| Crystal | Space group | Functional | Remark | Energy relative to the Fd-3m phase [meV/atom] |
|---|---|---|---|---|
| TiS2 | P-3m1 | DFT (r2SCAN) | doubtful: it includes the strain energy of another functional's geometry | -4.76 |
| 4H-SnS2 | - | LAK | doubtful: it includes the strain energy of another functional's geometry | 4.67 |